| formula | space group | system | theory | remark | result |
|---|---|---|---|---|---|
| GeScBiS2Te2 | Imm2, no. 44 | (3,3) superlattice | r²SCAN | - | density of states within about 0.4 eV of the Fermi level 0.103 states/eV per atom |
| WPtRhCo | Ama2, no. 40 | (1,1) superlattice | rev-vdW-DF2 | - | calculated band gap 0.00 eV |
| PbZnSe2 | - | sheet | HSE06 | doubtful | electron affinity 2.27 eV |
| Cu2TlInSe4 | P2221 | 2 + 2 superlattice | HSE06 | doubtful: it includes the strain energy of another functional's geometry | energy of formation -0.46 eV/atom |
| Sc3PS2 | Immm, no. 71 | - | BEEF-vdW | - | density of states within about 0.4 eV of the Fermi level 0.457 states/eV per atom |
| ZrTiAl6 | I4mm | 1 + 1 superlattice | WC | - | density of states within about 0.4 eV of the Fermi level 0.324 states/eV per atom |
| UAsSe | P4/nmm, no. 129 | - | LDA | doubtful: it includes the strain energy of another functional's geometry | energy of formation -0.87 eV/atom |
| AlGa | C2/m, no. 12 | (4,4) superlattice | WC | - | density of states within about 0.4 eV of the Fermi level 0.363 states/eV per atom |